Computed values

Q: What does r²SCAN give for silver phosphate (No. 31)?
A: The electron effective mass along [100] is 0.45 m_0, the electron effective mass along [010] is 0.48 m_0 and the electron effective mass me* along the c direction is 0.54 m_0.

Task: estimate the r2SCAN+rVV10 result for NaSrBiCl6 (P-31c).
Answer: effective mass of electrons in the (001) plane 2.8 m_0 and electron effective mass me* along the c direction 8.0 m_0

Task: estimate the r²SCAN result for potassium trifluoromethoxide (No. 14).
Answer: conduction-band effective mass at 6° from the normal to the (001) plane 0.58 m_0, electron effective mass along [010] 0.60 m_0 and effective mass of electrons at an angle of 6° to the crystallographic a axis 0.64 m_0

Q: What does r2SCAN+U give for Na2CoPdO4 (P2/m)?
A: The effective mass of electrons at an angle of 3° to the crystallographic a axis is 0.41 m_0, the electron effective mass along [010] is 1.6 m_0 and the conduction-band effective mass at 3° from the normal to the (001) plane is 3.0 m_0.

Task: estimate the r2SCAN+rVV10 result for Na3Ce2PuTe6 (No. 12).
Answer: effective mass of electrons at an angle of 5° to [101] 7.6 m_0, electron effective mass along [010] 18 m_0 and effective mass of electrons at an angle of 6° to [10−1] 44 m_0

Task: estimate the r2SCAN+U+rVV10 result for FePtCl6·6H2O (P-1).
Answer: effective mass of electrons at an angle of 18° to the crystallographic a axis 44 m_0 and effective mass of electrons at an angle of 18° to [01−1] 48 m_0

Q: What does r²SCAN give for Rb2In2(Te4O10)(TeO3)2 (No. 2)?
A: The effective mass of electrons at an angle of 2° to the crystallographic a axis is 1.5 m_0, the effective mass of electrons at an angle of 23° to [01−1] is 4.3 m_0 and the effective mass of electrons at an angle of 12° to [011] is 11 m_0.

Q: What does r²SCAN give for bandylite (Cu[B(OH)4]Cl)?
A: The effective mass of electrons in the (001) plane is 22 m_0.

Task: estimate the r2SCAN+U result for Li7Mn5O12 (No. 2).
Answer: effective mass of electrons at an angle of 23° to the crystallographic a axis 13 m_0 and effective mass of electrons at an angle of 20° to [1−11] 25 m_0

Task: estimate the r2SCAN+U+rVV10 result for Ni5(TeO3)4Cl2 (C2/c).
Answer: electron effective mass along [010] 6.7 m_0

Task: estimate the r2SCAN+rVV10 result for C16H16CuN2O10 (No. 2).
Answer: effective mass of electrons at an angle of 25° to [1−11] 11 m_0, effective mass of electrons at an angle of 13° to [1−1−1] 13 m_0 and effective mass of electrons at an angle of 26° to [110] 27 m_0

Q: What does r2SCAN+rVV10 give for C10H4Cl5NO2S (No. 2)?
A: The conduction-band effective mass at 8° to the b direction is 5.3 m_0, the conduction-band effective mass at 8° from the normal to the (001) plane is 20 m_0 and the electron effective mass m* parallel to the reciprocal axis a* is 48 m_0.

Q: What does r2SCAN+rVV10 give for Mg3Cd2O4(OH)2 (No. 164)?
A: The effective mass of electrons in the (001) plane is 0.33 m_0 and the electron effective mass me* along the c direction is 0.55 m_0.

Q: What does r2SCAN+U give for Ni3(P2O7)2 (No. 1)?
A: The conduction-band effective mass at 9° to the b direction is 12 m_0 and the electron effective mass along a direction 10° from [001] is 31 m_0.

Task: estimate the r2SCAN+rVV10 result for Na3PmAc2Te6 (No. 12).
Answer: electron effective mass along [010] 0.41 m_0, conduction-band effective mass at 26° from the normal to the (001) plane 0.46 m_0 and effective mass of electrons at an angle of 4° to [10−1] 0.56 m_0

Task: estimate the r2SCAN+rVV10 result for CsAuP (No. 64).
Answer: electron effective mass along [100] 0.38 m_0, electron effective mass along [010] 1.0 m_0 and electron effective mass me* along the c direction 1.1 m_0